Ag2Ga2SeSTe2 (P1) was studied in MS-PBEl, where its average electron effective mass equals 0.08 mₑ. Within GGA-PBEsol, tetragonal Ba2MgS2Br2 (I4/mmm, no. 139) is found to have an average electron effective mass of 0.71 mₑ. rhombohedral ZrSiC2 (R3m, no. 160) was studied in SCAN+rVV10, where its average electron effective mass equals 0.51 mₑ. tetragonal BaLuF5 (P4/mmm, no. 123) was studied in LDA, where its average electron effective mass equals 0.65 mₑ.